Simulation summary

Calculations on phosphorus substituting for oxygen in wurtzite ZnO (P6_3mc, No. 186) (net spin 0 μB at charge +5 and 1 μB at charge +4, in a metastable form at charge +5) with HISS (remark: it has rearranged away from the named sites; the same atoms are lower as another defect; one charge is never the lowest (negative U); an unsure charge correction; such values missed their lab check) yield a vertical photoionization energy (electron release from charge +4) of 2.81 eV and a vertical emission energy if radiative (hole capture at charge +4) of 0.65 eV.
Calculations on the complex formed by yttrium substituting for zirconium and a vacant oxygen site in ordered Hf0.5Zr0.5O2 (Pc, No. 7) (on the O site with 1 Hf + 2 Zr neighbours at a mean 2.11 Å, net spin 1 μB at charge +2 and 0 μB at charge +1) with HSE06 (remark: the host also self-traps holes; such energies were too low in their lab check) yield a vertical photoionization energy (hole release from charge +2) of 1.92 eV.
With r2SCAN, we obtain for interstitial phosphorus in zinc-blende InP (F-43m, No. 216) (net spin 1 μB at charge 0 and 0 μB at charge -1) (remark: one charge would lose its carrier to a band; such energies were too low in their lab check) a vertical photoionization energy (electron release from charge -1) of 0.27 eV and a vertical emission energy if radiative (hole capture at charge -1) of 0.76 eV.
With r2SCAN, we obtain for the complex formed by sulfur substituting for carbon and an interstitial nitrogen atom in 4H-SiC (on the hexagonal site of C, net spin 0 μB at charge +1 and 1 μB at charge 0, in a metastable form at charge 0) (remark: one charge is never the lowest (negative U); such energies were too low in their lab check) a vertical photoionization energy (electron release from charge 0) of 0.77 eV and a vertical emission energy if radiative (hole capture at charge 0) of 1.83 eV.
Calculations on an interstitial hydrogen atom in rutile TiO2 (net spin 0 μB at charge +1 and 1 μB at charge 0) with HSE06 (remark: depends on the cell's size; such energies were too low in their lab check) yield a vertical photoionization energy (electron release from charge 0) of 1.24 eV.
Calculations on Ca on Ga's site next to interstitial H in β-Ga2O3 (C2/m) (on the Ga site with 6 O neighbours at a mean 2.00 Å, net spin 1 μB at charge +1 and 0 μB at charge 0) with r2SCAN (remark: one charge would lose its carrier to a band; the host also self-traps holes; such energies were too low in their lab check) yield a vertical photoionization energy (hole release from charge +1) of 0.32 eV.
With HSE06, we obtain for osmium substituting for aluminum in wurtzite AlN (net spin 3 μB at charge -2 and 2 μB at charge -3) (remark: such energies were too low in their lab check) a vertical photoionization energy (electron release from charge -3) of 1.24 eV and a vertical emission energy if radiative (hole capture at charge -3) of 4.35 eV.
Calculations on the complex formed by sulfur substituting for arsenic and a vacant arsenic site in zinc-blende GaAs (net spin 0 μB at charge 0 and 1 μB at charge -1) with HSE06 (remark: the same atoms are lower as another defect; it has rearranged away from the named sites; such energies were too low in their lab check) yield a vertical photoionization energy (electron release from charge -1) of 1.03 eV and a vertical emission energy if radiative (hole capture at charge -1) of 0.32 eV.
With HSE06, we obtain for the complex formed by aluminum substituting for silicon and an interstitial hydrogen atom in low quartz (SiO2) (net spin 1 μB at charge -1 and 0 μB at charge -2) (remark: one charge is never the lowest (negative U); the pair isn't bound at some charges; such energies were too low in their lab check) a vertical photoionization energy (electron release from charge -2) of 4.50 eV and a vertical emission energy if radiative (hole capture at charge -2) of 3.33 eV.
With HSE06, we obtain for substitutional tungsten in C (Fd-3m, No. 227) (net spin 0 μB at charge -2 and 1 μB at charge -3) (remark: an unsure charge correction; such energies were too low in their lab check) a vertical photoionization energy (electron release from charge -3) of 0.45 eV and a vertical emission energy if radiative (hole capture at charge -3) of 4.84 eV.
With r2SCAN, we obtain for tellurium substituting for oxygen in cubic In2O3 (net spin 0 μB at charge +2 and 1 μB at charge +1) (remark: one charge is never the lowest (negative U); such energies were too low in their lab check) a vertical photoionization energy (electron release from charge +1) of 1.21 eV.
With r2SCAN, we obtain for P on Si's site next to interstitial O in β-Si3N4 (P63/m) (net spin 1 μB at charge -2 and 0 μB at charge -3, in a metastable form at charge -3) (remark: one charge is never the lowest (negative U); such energies were too low in their lab check) a vertical photoionization energy (electron release from charge -3) of 2.64 eV and a vertical emission energy if radiative (hole capture at charge -3) of 2.35 eV.
With r2SCAN, we obtain for the complex formed by substitutional carbon and substitutional platinum in diamond cubic Si (Fd-3m, No. 227) (net spin 0 μB at charge 0 and 1 μB at charge -1) (remark: such energies were too low in their lab check) a vertical photoionization energy (electron release from charge -1) of 0.13 eV and a vertical emission energy if radiative (hole capture at charge -1) of 0.64 eV.
With r2SCAN, we obtain for an interstitial carbon atom in monoclinic ZrO2 (net spin 0 μB at charge +4 and 1 μB at charge +3, in a metastable form at charge +4) (remark: one charge is never the lowest (negative U); the host also self-traps holes; such energies were too low in their lab check) a vertical photoionization energy (hole release from charge +4) of 3.64 eV.
With r2SCAN, we obtain for the complex formed by aluminum substituting for gallium and a vacant gallium site in ZnGaInO4 (P2/m, No. 10) (with its cations ordered, net spin 1 μB at charge -2 and 0 μB at charge -3, in a metastable form at charge -3) (remark: such energies were too low in their lab check) a vertical photoionization energy (electron release from charge -3) of 1.17 eV and a vertical emission energy if radiative (hole capture at charge -3) of 0.62 eV.
Calculations on the complex formed by indium substituting for hafnium and niobium substituting for hafnium in monoclinic HfO2 (net spin 1 μB at charge +1 and 0 μB at charge 0) with HISS (remark: the host also self-traps holes; such values missed their lab check) yield a vertical photoionization energy (hole release from charge +1) of 2.37 eV.
Calculations on interstitial oxygen in hexagonal La2O3 (P-3m1, No. 164) (net spin 1 μB at charge +1 and 0 μB at charge 0) with HISS (remark: one charge is never the lowest (negative U); the host also self-traps holes; such values missed their lab check) yield a vertical photoionization energy (hole release from charge +1) of 2.35 eV.
Calculations on an interstitial hydrogen atom in molybdenite (MoS2) (P6_3/mmc, No. 194) (net spin 1 μB at charge 0 and 0 μB at charge -1) with r2SCAN (remark: such energies were too low in their lab check) yield a vertical photoionization energy (electron release from charge -1) of 0.22 eV, a vertical emission energy if radiative (hole capture at charge -1) of 0.77 eV and a vertical photoionization energy (hole release from charge 0) of 0.94 eV.
Calculations on Ni on Y's site in cubic Y2O3 (Ia-3) (on the Y site with 6 O neighbours at a mean 2.28 Å, net spin 1 μB at charge -2 and 0 μB at charge -3, in a metastable form at charge -3) with HISS (remark: it has rearranged away from the named sites; a lower electronic state was found; one charge would lose its carrier to a band; such values missed their lab check) yield a vertical photoionization energy (electron release from charge -3) of 1.30 eV.
With DD-r2SCAN, we obtain for interstitial aluminum in corundum (Al2O3) (net spin 1 μB at charge 0 and 0 μB at charge -1, in a metastable form at charge -1) (remark: such values missed their lab check) a vertical photoionization energy (electron release from charge -1) of 3.13 eV and a vertical emission energy if radiative (hole capture at charge -1) of 7.01 eV.